Compound, Symmetry, System, Functional, Net moment [μB/atom]
Cs2RuCl5Br, I4mm, +0.75% [100] uniaxial strain, HSE06, 0.22